LDA gives Ag substituting for Pt in trigonal Hf6PtGe2 (space group P31m) (1 of 6 replaced) (remark: doubtful: it includes the strain energy of another functional's geometry) a substitutional energy of 2.6 eV.